First-principles data

Within transition-state theory on ωB97M-V//r2SCAN+rVV10, the reaction N-H* + HfCl4 → N-HfCl3* + HCl at a full inhibitor layer of 1,2-ethanedithiol (bound by ethanedithiol + NH2* → C2H5S2* + NH3; 3.4 per nm²) on amorphous Si3N4 with 4.3 NH2 and 4.3 NH per nm² (1.16 nm² cell, gas at 10 Pa) (remark: not checked against measurements; from a constrained structure, not a true saddle; its edge-sharing tetrahedra may be unusually reactive; one patch of a glass that a learned potential made; the reference layer relaxed to a lower form; the slab has a lower form; with estimated vibrations) is found to have a log10 of the rate constant of the reaction from the adsorbed state in s⁻¹ (250 °C) of -7.6.